{"formula": "monoclinic TaNbPt3S2Se8", "sg": "#8", "xc": "r2SCAN+D3(BJ)", "volume [Å³ per atom]": 21}
{"formula": "monoclinic InGa2Al2BAs6", "sg": "#8", "xc": "HSE06", "volume [Å³ per atom]": 22}